{"formula": "La₂Pt₂Au", "sg": "P4/mbm", "xc": "DFT (PBEsol)", "isotropic shear modulus μ (Hill approximation) [GPa]": 26.59, "Young's modulus (Voigt–Reuss–Hill average) [GPa]": 73.25, "elastic stiffness constant C11 [GPa]": 117.2, "elastic stiffness constant C12 [GPa]": 95.37, "elastic stiffness constant C13 [GPa]": 79.81, "elastic stiffness constant C33 [GPa]": 153.5}
{"formula": "ordered HfSnS₂.₅Se₁.₅", "sg": "Pm", "xc": "PET-MAD-S 1.6+D3(BJ) (machine-learned potential)", "isotropic shear modulus μ (Hill approximation) [GPa]": 19.96, "Young's modulus (Voigt–Reuss–Hill average) [GPa]": 50.20, "Poisson's ratio (Voigt–Reuss–Hill average)": 0.257}
{"formula": "Ga8Al2N4As3P3", "sg": "Pm", "xc": "SevenNet-l3i5 (machine-learned potential)", "isotropic shear modulus μ (Hill approximation) [GPa]": 31.82, "Young's modulus (Voigt–Reuss–Hill average) [GPa]": 85.14, "highest Γ-point phonon frequency of the simulation cell [cm^-1]": 606.7, "mixing energy relative to Ga₄AlN₂P₃ and Ga₄AlN₂As₃ in the R3m structure [meV atom⁻¹]": -0.928, "Poisson's ratio (Voigt–Reuss–Hill average)": 0.338, "empirically predicted hardness H_V [GPa]": 4.804}
{"formula": "MnFeGa", "sg": "I4mm", "xc": "PET-OMat-S (machine-learned potential)", "isotropic shear modulus μ (Hill approximation) [GPa]": 86.70, "Young's modulus (Voigt–Reuss–Hill average) [GPa]": 211.1, "elastic stiffness constant C11 [GPa]": 240.7, "elastic stiffness constant C12 [GPa]": 5.85, "elastic stiffness constant C13 [GPa]": 111.9, "elastic stiffness constant C33 [GPa]": 200.8}
{"formula": "TiIn₂", "sg": "Cmmm", "xc": "MACE-MPA-0 (machine-learned potential)", "isotropic shear modulus μ (Hill approximation) [GPa]": 34.87, "Young's modulus (Voigt–Reuss–Hill average) [GPa]": 91.25, "Poisson's ratio (Voigt–Reuss–Hill average)": 0.308, "polycrystalline longitudinal sound velocity [km/s]": 4.086, "S-wave velocity of the polycrystalline material [km/s]": 2.151, "Debye temperature from elastic wave velocities [K]": 262.2}
{"formula": "Li₆S₂Se", "sg": "I4/mmm", "xc": "PET-OMat-S (machine-learned potential)", "isotropic shear modulus μ (Hill approximation) [GPa]": 29.35, "Young's modulus (Voigt–Reuss–Hill average) [GPa]": 69.98, "elastic stiffness constant C11 [GPa]": 77.33, "elastic stiffness constant C12 [GPa]": 17.70, "elastic stiffness constant C13 [GPa]": 18.52, "elastic stiffness constant C33 [GPa]": 76.95}
{"formula": "CsVN2", "sg": "Fd-3m", "xc": "MACE-MPA-0 (machine-learned potential)", "isotropic shear modulus μ (Hill approximation) [GPa]": 28.83, "Young's modulus (Voigt–Reuss–Hill average) [GPa]": 78.95, "Poisson's ratio (Voigt–Reuss–Hill average)": 0.369, "polycrystalline longitudinal sound velocity [km/s]": 5.410, "S-wave velocity of the polycrystalline material [km/s]": 2.463, "Debye temperature from elastic wave velocities [K]": 312.5}
{"formula": "CuAg₃Cd₂Ge₂S₂Te₆", "sg": "P1", "xc": "MACE-MPA-0 (machine-learned potential)", "isotropic shear modulus μ (Hill approximation) [GPa]": 12.08, "Young's modulus (Voigt–Reuss–Hill average) [GPa]": 32.79, "highest Γ-point phonon frequency of the simulation cell [cm^-1]": 287.9, "mixing energy relative to Cu₂CdGeSTe₃ and Ag₂CdGeSTe₃ in the Cm structure [meV atom⁻¹]": 2.547, "Poisson's ratio (Voigt–Reuss–Hill average)": 0.358, "polycrystalline longitudinal sound velocity [km/s]": 3.144}
{"formula": "Sc₄CSe₃", "sg": "I4/mmm", "xc": "PET-OMat-S (machine-learned potential)", "isotropic shear modulus μ (Hill approximation) [GPa]": 50.47, "Young's modulus (Voigt–Reuss–Hill average) [GPa]": 126.0, "elastic stiffness constant C11 [GPa]": 202.7, "elastic stiffness constant C12 [GPa]": 31.98, "elastic stiffness constant C13 [GPa]": 37.39, "elastic stiffness constant C33 [GPa]": 139.1}
{"formula": "CsLiCdTe₂", "sg": "I4̄m2", "xc": "PET-OMat-S (machine-learned potential)", "isotropic shear modulus μ (Hill approximation) [GPa]": 9.27, "Young's modulus (Voigt–Reuss–Hill average) [GPa]": 23.44, "elastic stiffness constant C11 [GPa]": 37.71, "elastic stiffness constant C12 [GPa]": 6.58, "elastic stiffness constant C13 [GPa]": 9.85, "elastic stiffness constant C33 [GPa]": 23.46}
{"formula": "BaCu2GaS4", "sg": "I-42m", "xc": "PET-OMAD-S (machine-learned potential)", "isotropic shear modulus μ (Hill approximation) [GPa]": 24.26, "Young's modulus (Voigt–Reuss–Hill average) [GPa]": 64.66, "elastic stiffness constant C11 [GPa]": 116.2, "elastic stiffness constant C12 [GPa]": 67.24, "elastic stiffness constant C13 [GPa]": 46.80, "elastic stiffness constant C33 [GPa]": 65.64}
{"formula": "BaGe₂Sb₂", "sg": "C2/m", "xc": "r2SCAN meta-GGA", "isotropic shear modulus μ (Hill approximation) [GPa]": 21.03, "Young's modulus (Voigt–Reuss–Hill average) [GPa]": 53.43, "Poisson's ratio (Voigt–Reuss–Hill average)": 0.270, "polycrystalline longitudinal sound velocity [km/s]": 3.413, "S-wave velocity of the polycrystalline material [km/s]": 1.915, "Debye temperature from elastic wave velocities [K]": 203.1}
{"formula": "Ti2Rh4Ni2B", "sg": "I4/mmm", "xc": "PET-OMat-S (machine-learned potential)", "isotropic shear modulus μ (Hill approximation) [GPa]": 88.51, "Young's modulus (Voigt–Reuss–Hill average) [GPa]": 233.3, "elastic stiffness constant C11 [GPa]": 354.2, "elastic stiffness constant C12 [GPa]": 134.2, "elastic stiffness constant C13 [GPa]": 157.4, "elastic stiffness constant C33 [GPa]": 315.4}
{"formula": "ordered Hf₀.₅Zr₂.₅AuN", "sg": "I4/mmm", "xc": "PET-OMat-S (machine-learned potential)", "isotropic shear modulus μ (Hill approximation) [GPa]": 66.89, "Young's modulus (Voigt–Reuss–Hill average) [GPa]": 176.2, "highest Γ-point phonon frequency of the simulation cell [cm^-1]": 568.8, "Poisson's ratio (Voigt–Reuss–Hill average)": 0.317, "polycrystalline longitudinal sound velocity [km/s]": 5.009, "S-wave velocity of the polycrystalline material [km/s]": 2.591}
{"formula": "zinc blende AlP", "sg": "F4̄3m", "xc": "r2SCAN meta-GGA", "isotropic shear modulus μ (Hill approximation) [GPa]": 51.61, "Young's modulus (Voigt–Reuss–Hill average) [GPa]": 130.1, "elastic stiffness constant C11 [GPa]": 137.3, "elastic stiffness constant C12 [GPa]": 67.15, "elastic stiffness constant C44 [GPa]": 66.83, "Poisson's ratio (Voigt–Reuss–Hill average)": 0.261}
{"formula": "Ti₂Ni₂AlBi", "sg": "I4̄2d", "xc": "MACE-MPA-0 (machine-learned potential)", "isotropic shear modulus μ (Hill approximation) [GPa]": 50.89, "Young's modulus (Voigt–Reuss–Hill average) [GPa]": 132.0, "elastic stiffness constant C11 [GPa]": 175.9, "elastic stiffness constant C12 [GPa]": 80.85, "elastic stiffness constant C13 [GPa]": 71.48, "elastic stiffness constant C33 [GPa]": 175.2}
{"formula": "TiNiGe", "sg": "P6̄2m", "xc": "PET-OMat-S (machine-learned potential)", "isotropic shear modulus μ (Hill approximation) [GPa]": 70.51, "Young's modulus (Voigt–Reuss–Hill average) [GPa]": 183.4, "elastic stiffness constant C11 [GPa]": 235.7, "elastic stiffness constant C12 [GPa]": 101.6, "elastic stiffness constant C13 [GPa]": 124.4, "elastic stiffness constant C33 [GPa]": 204.9}
{"formula": "Ga2PSb", "sg": "Pmc21", "xc": "DFT (PBEsol)", "isotropic shear modulus μ (Hill approximation) [GPa]": 39.23, "Young's modulus (Voigt–Reuss–Hill average) [GPa]": 98.13, "Poisson's ratio (Voigt–Reuss–Hill average)": 0.251, "empirically predicted hardness H_V [GPa]": 5.924, "polycrystalline longitudinal sound velocity [km/s]": 4.826, "S-wave velocity of the polycrystalline material [km/s]": 2.784}
{"formula": "ordered Ta₀.₆Nb₀.₄N", "sg": "P6̄m2", "xc": "PET-MAD-S 1.6 (machine-learned potential)", "isotropic shear modulus μ (Hill approximation) [GPa]": 217.8, "Young's modulus (Voigt–Reuss–Hill average) [GPa]": 516.8, "elastic stiffness constant C11 [GPa]": 540.2, "elastic stiffness constant C12 [GPa]": 142.7, "elastic stiffness constant C13 [GPa]": 100.7, "elastic stiffness constant C33 [GPa]": 713.1}
{"formula": "CrRhPt₄", "sg": "Cm", "xc": "PET-OMat-S (machine-learned potential)", "isotropic shear modulus μ (Hill approximation) [GPa]": 73.31, "Young's modulus (Voigt–Reuss–Hill average) [GPa]": 197.3, "highest Γ-point phonon frequency of the simulation cell [cm^-1]": 232.2, "Poisson's ratio (Voigt–Reuss–Hill average)": 0.346, "polycrystalline longitudinal sound velocity [km/s]": 4.221, "S-wave velocity of the polycrystalline material [km/s]": 2.049}
{"formula": "BaSrAgCuO4", "sg": "Pmmm", "xc": "SevenNet-0 (machine-learned potential)", "isotropic shear modulus μ (Hill approximation) [GPa]": 35.64, "Young's modulus (Voigt–Reuss–Hill average) [GPa]": 92.98, "highest Γ-point phonon frequency of the simulation cell [cm^-1]": 421.5, "mixing energy relative to Sr₂AgCuO₄ and Ba₂AgCuO₄ in the P4/mmm structure [meV atom⁻¹]": 8.260, "Poisson's ratio (Voigt–Reuss–Hill average)": 0.304, "polycrystalline longitudinal sound velocity [km/s]": 4.544}
{"formula": "CuAuSn", "sg": "F4̄3m", "xc": "PET-MAD-S 1.6 (machine-learned potential)", "isotropic shear modulus μ (Hill approximation) [GPa]": 17.63, "Young's modulus (Voigt–Reuss–Hill average) [GPa]": 49.75, "elastic stiffness constant C11 [GPa]": 115.7, "elastic stiffness constant C12 [GPa]": 82.21, "elastic stiffness constant C44 [GPa]": 18.26, "Poisson's ratio (Voigt–Reuss–Hill average)": 0.411}
{"formula": "BaSr₅N₃H₃", "sg": "P31m", "xc": "HSE06 hybrid DFT", "isotropic shear modulus μ (Hill approximation) [GPa]": 21.69, "Young's modulus (Voigt–Reuss–Hill average) [GPa]": 54.85, "mixing energy relative to Ba₂NH and Sr₂NH in the P3̄m1 structure [meV atom⁻¹]": 3.049, "Poisson's ratio (Voigt–Reuss–Hill average)": 0.265, "polycrystalline longitudinal sound velocity [km/s]": 3.991, "S-wave velocity of the polycrystalline material [km/s]": 2.259}
{"formula": "LaN₂", "sg": "C2/c", "xc": "MACE-MPA-0 (machine-learned potential)", "isotropic shear modulus μ (Hill approximation) [GPa]": 30.27, "Young's modulus (Voigt–Reuss–Hill average) [GPa]": 78.30, "Poisson's ratio (Voigt–Reuss–Hill average)": 0.293, "polycrystalline longitudinal sound velocity [km/s]": 4.204, "S-wave velocity of the polycrystalline material [km/s]": 2.273, "Debye temperature from elastic wave velocities [K]": 301.2}